Crystal & Symmetry & Theory & Mean spins with what they induce (Cr) [μB] \\
\hline
NaCrTi2O6 & C2/c & r2SCAN+U & 3 \\